scalar-relativistic r2SCAN run on an isolated pair of neutral Cu and Rb atoms, lowest electronic state found, spin-unrestricted finished: expectation value of S² (1.2 Å apart) = 0.00, expectation value of S² (1.3 Å apart) = 0.00, expectation value of S² (1.4 Å apart) = 0.00, expectation value of S² (1.5 Å apart) = 0.00, expectation value of S² (1.6 Å apart) = 0.00, expectation value of S² (1.8 Å apart) = 0.00
scalar-relativistic r2SCAN run on Cd–Hg pair (neutral atoms, isolated), lowest electronic state found, spin-unrestricted finished: expectation value of S² (0.9 Å apart) = 2.01, expectation value of S² (1 Å apart) = 2.01, expectation value of S² (1.1 Å apart) = 2.02, expectation value of S² (1.2 Å apart) = 2.01, expectation value of S² (1.3 Å apart) = 2.02, expectation value of S² (1.4 Å apart) = 2.01
scalar-relativistic r2SCAN run on F–I pair (neutral atoms, isolated), lowest electronic state found, spin-unrestricted finished: expectation value of S² (0.5 Å apart) = 0.00, expectation value of S² (0.6 Å apart) = 0.00, expectation value of S² (0.7 Å apart) = 0.00, expectation value of S² (0.8 Å apart) = 0.00, expectation value of S² (0.9 Å apart) = 0.00, expectation value of S² (1 Å apart) = 0.00
scalar-relativistic r2SCAN run on an isolated pair of neutral Na and Kr atoms, lowest electronic state found, spin-unrestricted finished: expectation value of S² (0.5 Å apart) = 0.75, expectation value of S² (0.6 Å apart) = 0.76, expectation value of S² (0.7 Å apart) = 0.76, expectation value of S² (0.8 Å apart) = 0.76, expectation value of S² (0.9 Å apart) = 0.76, expectation value of S² (1 Å apart) = 0.76
scalar-relativistic r2SCAN run on B–Ta pair (neutral atoms, isolated), lowest electronic state found, spin-unrestricted finished: expectation value of S² (1 Å apart) = 2.02, expectation value of S² (1.1 Å apart) = 2.05, expectation value of S² (1.2 Å apart) = 2.06, expectation value of S² (1.3 Å apart) = 2.06, expectation value of S² (1.4 Å apart) = 2.05, expectation value of S² (1.5 Å apart) = 2.02
scalar-relativistic r2SCAN run on Cu–Ru pair (neutral atoms, isolated), lowest electronic state found, spin-unrestricted finished: expectation value of S² (2.2 Å apart) = 3.80
scalar-relativistic r2SCAN run on Hf–Au pair (neutral atoms, isolated), lowest electronic state found, spin-unrestricted finished: expectation value of S² (0.45 Å apart) = 3.76, expectation value of S² (0.5 Å apart) = 0.76, expectation value of S² (0.6 Å apart) = 0.75, expectation value of S² (0.7 Å apart) = 0.76, expectation value of S² (0.8 Å apart) = 3.77, expectation value of S² (0.9 Å apart) = 3.76
scalar-relativistic r2SCAN run on an isolated pair of neutral Ca and La atoms, lowest electronic state found, spin-unrestricted finished: expectation value of S² (2 Å apart) = 3.80, expectation value of S² (2.2 Å apart) = 3.93, expectation value of S² (2.4 Å apart) = 4.10, expectation value of S² (2.6 Å apart) = 4.05, expectation value of S² (2.8 Å apart) = 4.19
scalar-relativistic r2SCAN run on Fe–Cu pair (neutral atoms, isolated), lowest electronic state found, spin-unrestricted finished: expectation value of S² (2 Å apart) = 8.79
scalar-relativistic r2SCAN run on Ga–Ba pair (neutral atoms, isolated), lowest electronic state found, spin-unrestricted finished: expectation value of S² (1.3 Å apart) = 0.76, expectation value of S² (1.4 Å apart) = 0.76, expectation value of S² (1.5 Å apart) = 0.76, expectation value of S² (1.6 Å apart) = 0.76, expectation value of S² (1.8 Å apart) = 0.76, expectation value of S² (2 Å apart) = 0.76
scalar-relativistic r2SCAN run on an isolated pair of neutral Li and Ge atoms, lowest electronic state found, spin-unrestricted finished: expectation value of S² (0.3 Å apart) = 0.76, expectation value of S² (0.35 Å apart) = 0.76, expectation value of S² (0.4 Å apart) = 0.76, expectation value of S² (0.45 Å apart) = 0.76, expectation value of S² (0.5 Å apart) = 0.76, expectation value of S² (0.6 Å apart) = 0.76
scalar-relativistic r2SCAN run on I–Lu pair (neutral atoms, isolated), lowest electronic state found, spin-unrestricted finished: expectation value of S² (1.5 Å apart) = 2.01, expectation value of S² (1.6 Å apart) = 2.01, expectation value of S² (1.8 Å apart) = 0.00, expectation value of S² (2 Å apart) = 0.00, expectation value of S² (2.2 Å apart) = 0.00, expectation value of S² (2.4 Å apart) = 0.00
scalar-relativistic r2SCAN run on B–Hg pair (neutral atoms, isolated), lowest electronic state found, spin-unrestricted finished: expectation value of S² (0.2 Å apart) = 0.76, expectation value of S² (0.25 Å apart) = 0.76, expectation value of S² (0.3 Å apart) = 0.76, expectation value of S² (0.35 Å apart) = 0.76, expectation value of S² (0.4 Å apart) = 0.76, expectation value of S² (0.45 Å apart) = 0.76
scalar-relativistic r2SCAN run on Cl–Os pair (neutral atoms, isolated), lowest electronic state found, spin-unrestricted finished: expectation value of S² (0.3 Å apart) = 0.76, expectation value of S² (0.35 Å apart) = 0.76, expectation value of S² (0.4 Å apart) = 0.76, expectation value of S² (0.45 Å apart) = 0.76, expectation value of S² (0.5 Å apart) = 0.76, expectation value of S² (0.6 Å apart) = 0.76
scalar-relativistic r2SCAN run on H–Hg pair (neutral atoms, isolated), lowest electronic state found, spin-unrestricted finished: expectation value of S² (0.07 Å apart) = 0.75, expectation value of S² (0.1 Å apart) = 0.75, expectation value of S² (0.125 Å apart) = 0.75, expectation value of S² (0.15 Å apart) = 0.75, expectation value of S² (0.2 Å apart) = 0.75, expectation value of S² (0.25 Å apart) = 0.75
scalar-relativistic r2SCAN run on an isolated pair of neutral Co and Ta atoms, lowest electronic state found, spin-unrestricted finished: expectation value of S² (1.3 Å apart) = 2.01, expectation value of S² (1.4 Å apart) = 2.01, expectation value of S² (1.5 Å apart) = 2.02, expectation value of S² (1.6 Å apart) = 2.02, expectation value of S² (1.8 Å apart) = 2.03, expectation value of S² (2 Å apart) = 2.85
scalar-relativistic r2SCAN run on C–V pair (neutral atoms, isolated), lowest electronic state found, spin-unrestricted finished: expectation value of S² (0.8 Å apart) = 3.76, expectation value of S² (0.9 Å apart) = 3.76, expectation value of S² (1 Å apart) = 0.94, expectation value of S² (1.1 Å apart) = 0.86, expectation value of S² (1.2 Å apart) = 0.87, expectation value of S² (1.3 Å apart) = 0.92
scalar-relativistic r2SCAN run on an isolated pair of neutral Ni and Hg atoms, lowest electronic state found, spin-unrestricted finished: expectation value of S² (0.35 Å apart) = 2.01, expectation value of S² (0.4 Å apart) = 2.01, expectation value of S² (0.45 Å apart) = 0.00, expectation value of S² (0.5 Å apart) = 0.00, expectation value of S² (0.6 Å apart) = 0.00, expectation value of S² (0.7 Å apart) = 0.00
scalar-relativistic r2SCAN run on an isolated pair of neutral P and Br atoms, lowest electronic state found, spin-unrestricted finished: expectation value of S² (1.8 Å apart) = 2.01, expectation value of S² (2 Å apart) = 2.01
scalar-relativistic r2SCAN run on W–Pt pair (neutral atoms, isolated), lowest electronic state found, spin-unrestricted finished: expectation value of S² (0.45 Å apart) = 2.01, expectation value of S² (0.5 Å apart) = 2.00, expectation value of S² (0.6 Å apart) = 2.01, expectation value of S² (0.7 Å apart) = 6.01, expectation value of S² (0.8 Å apart) = 6.01, expectation value of S² (0.9 Å apart) = 6.01
scalar-relativistic r2SCAN run on P–Ca pair (neutral atoms, isolated), lowest electronic state found, spin-unrestricted finished: expectation value of S² (1.6 Å apart) = 0.76, expectation value of S² (1.8 Å apart) = 0.76, expectation value of S² (2 Å apart) = 0.76, expectation value of S² (2.2 Å apart) = 0.85
scalar-relativistic r2SCAN run on He–B pair (neutral atoms, isolated), lowest electronic state found, spin-unrestricted finished: expectation value of S² (0.05 Å apart) = 3.76, expectation value of S² (0.07 Å apart) = 3.76, expectation value of S² (0.1 Å apart) = 3.76, expectation value of S² (0.125 Å apart) = 0.76, expectation value of S² (0.15 Å apart) = 0.76, expectation value of S² (0.2 Å apart) = 0.76
scalar-relativistic r2SCAN run on Ca–Zr pair (neutral atoms, isolated), lowest electronic state found, spin-unrestricted finished: expectation value of S² (0.25 Å apart) = 2.01, expectation value of S² (0.3 Å apart) = 6.20, expectation value of S² (0.35 Å apart) = 2.03, expectation value of S² (0.4 Å apart) = 2.09, expectation value of S² (0.45 Å apart) = 2.08, expectation value of S² (0.5 Å apart) = 2.07
scalar-relativistic r2SCAN run on F–Ta pair (neutral atoms, isolated), lowest electronic state found, spin-unrestricted finished: expectation value of S² (1.1 Å apart) = 1.01, expectation value of S² (1.2 Å apart) = 1.01, expectation value of S² (1.3 Å apart) = 1.01, expectation value of S² (1.4 Å apart) = 1.01, expectation value of S² (1.5 Å apart) = 1.01
scalar-relativistic r2SCAN run on an isolated pair of neutral B and Cs atoms, lowest electronic state found, spin-unrestricted finished: expectation value of S² (0.2 Å apart) = 0.00, expectation value of S² (0.25 Å apart) = 0.00, expectation value of S² (0.3 Å apart) = 0.00, expectation value of S² (0.35 Å apart) = 2.00, expectation value of S² (0.4 Å apart) = 2.01, expectation value of S² (0.5 Å apart) = 2.30
scalar-relativistic r2SCAN run on He–Br pair (neutral atoms, isolated), lowest electronic state found, spin-unrestricted finished: expectation value of S² (0.3 Å apart) = 0.75, expectation value of S² (0.35 Å apart) = 0.75, expectation value of S² (0.4 Å apart) = 0.75, expectation value of S² (0.45 Å apart) = 0.75, expectation value of S² (0.5 Å apart) = 0.75, expectation value of S² (0.6 Å apart) = 0.75
scalar-relativistic r2SCAN run on La–Pt pair (neutral atoms, isolated), lowest electronic state found, spin-unrestricted finished: expectation value of S² (0.9 Å apart) = 0.79, expectation value of S² (1 Å apart) = 0.77, expectation value of S² (1.1 Å apart) = 0.77, expectation value of S² (1.2 Å apart) = 0.77, expectation value of S² (1.3 Å apart) = 0.77, expectation value of S² (1.4 Å apart) = 0.77
scalar-relativistic r2SCAN run on Si–Ar pair (neutral atoms, isolated), lowest electronic state found, spin-unrestricted finished: expectation value of S² (2.8 Å apart) = 2.01
scalar-relativistic r2SCAN run on Ne–Kr pair (neutral atoms, isolated), lowest electronic state found, spin-unrestricted finished: expectation value of S² (2.8 Å apart) = 0.00, expectation value of S² (3 Å apart) = 0.00
scalar-relativistic r2SCAN run on C–Mn pair (neutral atoms, isolated), lowest electronic state found, spin-unrestricted finished: expectation value of S² (0.1 Å apart) = 0.75, expectation value of S² (0.125 Å apart) = 0.75, expectation value of S² (0.15 Å apart) = 0.75, expectation value of S² (0.2 Å apart) = 0.75, expectation value of S² (0.25 Å apart) = 0.75, expectation value of S² (0.3 Å apart) = 0.75
scalar-relativistic r2SCAN run on He–Ar pair (neutral atoms, isolated), lowest electronic state found, spin-unrestricted finished: expectation value of S² (1.2 Å apart) = 0.00, expectation value of S² (1.3 Å apart) = 0.00, expectation value of S² (1.4 Å apart) = 0.00, expectation value of S² (1.5 Å apart) = 0.00, expectation value of S² (1.6 Å apart) = 0.00, expectation value of S² (1.8 Å apart) = 0.00
scalar-relativistic r2SCAN run on an isolated pair of neutral Cu and Hf atoms, lowest electronic state found, spin-unrestricted finished: expectation value of S² (0.8 Å apart) = 3.76, expectation value of S² (0.9 Å apart) = 3.77, expectation value of S² (1 Å apart) = 3.77, expectation value of S² (1.1 Å apart) = 3.77, expectation value of S² (1.2 Å apart) = 3.78, expectation value of S² (1.3 Å apart) = 3.79